Computed values

| Compound | Symmetry | Functional | Wavelength of the reflectance dip [nm] | dip reflectance [%] |
|---|---|---|---|---|
| CsNi$_{2}$F$_{6}$ | Fd$\bar{3}$m | r²SCAN+U | 700 | 0.0 |